## Y substituting for Al at the (01-12) twin boundary in corundum Al2O3, q = 0, boundary area per solute 0.98 nm²
HSE06 hybrid DFT results
remark: not checked against measurements
minimum segregation energy over all sites, relative to a substitutional site in bulk Al₂O₃ (negative if bound): -1.23 eV